DFT results

With r²SCAN, we obtain for an N vacancy near the interface of Al2O3 on GaN(0001) (6.2 Å into the GaN from interface 2, the N face, (000-1), of GaN against Al2O3, at a site bonded to 4 Ga) (remark: one site in one model; shallow levels aren't counted) a stable charge state at the VBM of GaN of 1 e and a thermodynamically stable charge state at E$_{F}$ = E$_{CBM}$ in GaN of 0.00 e. With transition-state theory on rev-vdW-DF2//r2SCAN+rVV10, we obtain for the reaction [C6H6N]* + HfCl4 → Cl* + [C6H6N]HfCl3 at a full inhibitor layer of aniline (bound by aniline → C6H6N* + ½ H2; 4.3 per nm²), less one molecule per cell, on NiAl (110), bare (surface cell area 0.92 nm², p = 10 Pa) (remark: not checked against measurements; from a constrained structure, not a true saddle; with estimated vibrations) an Arrhenius E$_{a}$ of the reaction from the adsorbed state at 250 °C of 0.50 eV, a decadic logarithm of the rate coefficient in s⁻¹ for reaction out of the adsorbed state at 250 °C of 8.3, a log10(k_−1/s⁻¹) for the reverse step at 250 °C of 5.6 and a log10 of the reaction probability per surface collision at 250 °C of -4.0. Calculations on a Fe-on-Hf substitution in m-HfO$_{2}$ (charge -1, spin 5/2, about C1 symmetry, nucleus: O with 3 Hf at 2.11 to 2.23 Å and 1 Fe at 2.20 Å, 2.2 Å from the atom with the most spin) with r2SCAN on HSE06 geometries yield an eQV_zz/h at the ¹⁷O nucleus of -0.98 MHz and a net spin within the atom's Voronoi cell of 0.082 electrons. Calculations on the reaction Si-OH + H2O → Si-OH + H2O of one molecule with one Si-OH bond in amorphous Si$_{36}$O$_{75}$H$_{6}$ cell representing SiO$_{2}$ with one OH per six silicon atoms (at one 1.61 Å bond picked for a low transition state, with the attacked Si bonded to 4 O, and the leaving O to 1 H and 1 Si at an angle of 120° to the bond, before the molecule comes) with r2SCAN+rVV10 (remark: the glass is a bond-switching model) yield a net Bader charge of the silicon atom under attack of 3.26 e and an atoms-in-molecules (AIM) net charge of the leaving oxygen of -1.46 e. With DFT-LDA, we obtain for polar orthorhombic (Pca21) HfO2 with Al on 6.25% of the cation sites and compensating vacancies on 1.56% of the O sites ((001) film at +2% biaxial strain, one quasi-random Hf30Al2O63 cell, single domain, axis 1 the long one and 3 along the polarization as counted from fluorite) (remark: not checked against measurements) a 33 component of the piezoelectric stress tensor e of -1.78 C m⁻², a 31 component of the piezoelectric stress tensor e of -2.18 C m⁻², a 32 component of the piezoelectric stress tensor e of -1.52 C m⁻², a 15 component of the piezoelectric stress tensor e of -0.46 C m⁻² and a 24 component of the piezoelectric stress tensor e of 0.79 C m⁻². With DD-PBE0 on HSE06 geometries, we obtain for the As–vacancy complex ($\mathrm{As_{N}}$–$\mathrm{V_{Ga}}$) in GaN (charge -2, spin 1/2, about Cs symmetry, nucleus: Ga with 3 N at 1.94 to 1.97 Å and 1 As at 2.37 Å, 2.37 Å from the atom with the most spin) (remark: the isotropic part lacks core polarization) a Fermi contact term for ⁶⁹Ga of 77.5 MHz and a b(⁶⁹Ga) (axial hf term, A∥ = a + 2b) of 10.4 MHz. Calculations on the tungsten (100) surface with r2SCAN+rVV10 (remark: the program warned about an electronic state; the slab's magnetism may be an artefact) yield a work function of 4.43 eV. Calculations on the tetragonal (P42/nmc) phase of ZrO$_{2}$ doped with Sb on 6.25% of cation sites, with 1.56% of the O sites vacant for charge compensation (fully relaxed, single Zr$_{30}$Sb$_{2}$O$_{63}$ SQS) with GGA-PBEsol (remark: not checked against measurements; the tetragonal cell is distorted, and is tetragonal only on average) yield a direction-averaged optical permittivity of 5.67. Calculations on a Fe interstitial defect in Si (μ$_{tot}$(q = +1) = 3 μB, μ$_{tot}$(q = 0) = 2 μB) with r²SCAN (remark: this level is far from its measurements; such values missed their lab check) yield a free-to-bound emission linewidth at 0 K (electron capture in charge state +1) of 0.10 eV. Calculations on the reaction H2* → 2 H* on Ru(0001) precovered with 1.3 chd per nm² (1.59 nm² cell, chd: 1,3-cyclohexadiene) with rev-vdW-DF2 (remark: this method missed its lab check on clean surfaces' barriers; the search may have missed a lower arrangement of the layer; the clean surface's cell may differ in width) yield a transition-state energy relative to that on the clean surface, both referenced to the gas phase of 0.09 eV. With HSE06 on r2SCAN+rVV10 geometries, we obtain for a free-standing (010) slab of monoclinic (P21/c) Hf$_{0.5}$Zr$_{0.5}$O$_{2}$ with 6 cation layers (Hf/Zr alternating plane by plane, ε$_{xx}$ = ε$_{yy}$ = -1.5%, unpassivated) (remark: not checked against measurements; the k-mesh can miss a band edge) a depth of the valence band maximum below the higher of the two surface vacuum levels of 9.14 eV, an ionisation energy I measured to the lower of the slab's two vacuum levels of 9.11 eV, a depth of the conduction band minimum below the higher of the two surface vacuum levels of 3.87 eV, a depth of the conduction band minimum below the lower of the two surface vacuum levels of 3.84 eV and a computed bandgap energy (counting any surface states) of 5.27 eV. With PBE0-D3(BJ)//ωB97X-D3(BJ), we obtain for neutral loss of NH$_{2}$ on electron ionization of gaseous Bi(NH$_{2}$)$_{2}$ (products: Bi(NH$_{2}$)⁺ + NH$_{2}$ + 2 e⁻) (remark: not checked against measurements) a thermochemical reaction threshold ΔE(0 K) of 9.29 eV.